First-principles data

DFT (PBEsol) predicts that the lithium platinum hydride Li2PtH4 [I4/mmm] has a mean atomic volume of 9.1 Å3/atom.
DFT (PBEsol) predicts that Pt3Zn3Sn2 [Pmm2] (-0.8% uniaxial strain along [100]) has a theoretical band gap E_g of 0.00 eV.
PET-MAD-S 1.6 (machine-learned potential) gives Ti3Al (trititanium aluminide) [P63/mmc] (remark: without LO-TO splitting) a maximum zone-center phonon frequency (no LO-TO splitting) of 305 1/cm.
MACE-MPA-0 (machine-learned potential) gives BiPd [P63/mmc] a ΔE_f of -0.33 eV per atom.
MACE-MPA-0 (machine-learned potential) predicts that Na2ZnSiO4 [Pc] (-1.2% biaxial strain in the (001) plane) has a total energy per atom referenced to zero strain of 0.943 meV per atom and an average in-plane stress (σ_xx + σ_yy)/2 (tensile > 0) of -0.941 GPa.
B3LYP predicts that anatase-type ZrO2 [I41/amd] (-1% biaxial strain in the (001) plane) has a theoretical band gap E_g of 6.03 eV. Experimentally, ZrO2 (phase not stated) has a band gap of 5.8 eV (gate oxide).
HSE06 hybrid DFT gives the silver copper oxide AgCu3O2 [R-3m] a theoretical smallest direct gap of 2.010 eV.
r²SCAN+D3(BJ) predicts that La3Ti2N3O4 [I-4m2] has a m_e* of 0.49 m_0.
DFT (PBEsol) predicts that La2NCl3 [Ibam] has a mean atomic volume of 23.6 Å3/atom.
r2SCAN meta-GGA gives AlInMnNi intermetallic [P4/mmm] (+2% biaxial strain in the (001) plane) an average DOS within approximately ±0.2 eV of the Fermi level of 0.445 states/eV per atom, a spin polarization near the Fermi level of -11.48 % and a maximum local spin moment of 3.426 μ_B.
DFT (PBE) gives Fe5Co2MnNi2 intermetallic [P4/mmm] (at 6 GPa) a magnetic moment per atom of 1.90 μ_B/atom.
PET-OMAD-S (machine-learned potential) gives TaPb2CGe2 [P3m1] (remark: doubtful: it relaxed to a cell whose proportions differ from the given one's by over 8%) a ΔE_f of 0.97 eV per atom.